A substitutional chlorine impurity at the oxygen site complexed with a substitutional gallium impurity at the zirconium site in monoclinic O2Zr [P21/c, #14] (charge -1, spin 1/2, on the O site with 3 Zr at a mean 2.09 Å, about C1 symmetry, nucleus: Zr with 7 O at 2.07 to 2.27 Å, 3.18 Å from the atom with the most spin) was studied in PBEsol on HSE06 geometries (remark: hardly checked against measurements for such a metal; this charge is never the stable one; the orbital term is left out, and may be large; the isotropic part lacks core polarization), where its Zr-91 spin-dipolar hyperfine constant A_dip (A∥ = A_iso + 2A_dip) equals -6.48 MHz.